DFT results

LaZnIn (P31m), Ga$_{Zn}$ (next to 3 In and 6 La), 1 in 9 | DFT-r2SCAN | substitution energy -0.6 eV
Mg$_2$Sc$_2$Au$_3$Zn (P-4m2), Pb$_{Mg}$, 1 in 8 | DFT-HSE06 (remark: doubtful: it includes the strain energy of another functional's geometry) | substitution energy 0.8 eV
Li$_2$ThAs$_2$ (P-3m1), Se$_{As}$, 1 in 18 | SevenNet-l3i5 (machine-learned potential) | substitution energy -1.1 eV
MgAg$_6$Al (P4/mmm), Hg$_{Al}$, 1 in 4 | DFT (LDA) (remark: doubtful: it includes the strain energy of another functional's geometry) | substitution energy 0.4 eV
YAu2Ga2 (I4/mmm), Zn substituting for Ga, 1 in 10 | DFT-r2SCAN | substitution energy 0.1 eV
Nb$_2$WSi$_3$C$_6$ (P3m1), Sn$_{C}$ (site 1 of 6), 1 in 24 | PET-OMAD-S (machine-learned potential) | substitution energy 5.4 eV
SrCuF$_4$ (I4/mcm), S$_{F}$, 1 in 16 | vdW-DF-C09 (remark: doubtful: it includes the strain energy of another functional's geometry) | substitution energy 3.3 eV
ditantalum silicide (Ta$_2$Si) (I4/mcm), Sn$_{Si}$, 1 in 8 | PET-MAD-S 1.6 (machine-learned potential) | substitution energy 3.1 eV